| compound | symmetry | case | theory | result |
|---|---|---|---|---|
| Rh3Co5 | P2/m | - | PBEsol+DMFT | largest lasting moment of a d shell in the paramagnet 1.029 μB; largest instantaneous moment of a d shell 1.726 μB; mass enhancement of the quasiparticles 2.325 |
| inverse Heusler Fe2CoGe | - | Ni at the Fe position (next to 4 Co and 4 Fe), 1 of 16 replaced | PBEsol+DMFT | largest lasting moment of a d shell in the paramagnet 2.484 μB; largest instantaneous moment of a d shell 2.704 μB |
| Rh3CrAs4 | Pm | - | PBEsol+DMFT | largest lasting moment of a d shell in the paramagnet 1.479 μB; largest instantaneous moment of a d shell 2.373 μB |
| FePdNi2N | P4/mmm | C at the N position, 1 of 6 replaced | PBEsol+DMFT | largest lasting moment of a d shell in the paramagnet 2.531 μB; largest instantaneous moment of a d shell 2.766 μB |